| crystal | case | theory | remark | O-Mo bond length (min) [Å] | maximum bond distance r_max(O–Mo) [Å] | O–Zr(ads) bond length [Å] |
|---|---|---|---|---|---|---|
| Mo(110)-(2×1) with 0.5 ML of O in threefold hollow sites | surface O atom (bonded to 3 Mo, and to Zr of the adsorbate; 0.1 Å above the adsorbate-free surface's top heavy atom; one of 2 alike) beside reacted ZrCp(NMe2)3 (split into C9H17N2Zr (on Mo and O) and C2H6N (on Mo)), 0.89 nm⁻² coverage | r²SCAN+rVV10 | other products may be lower | 2.06 | 2.15 | 2.22 |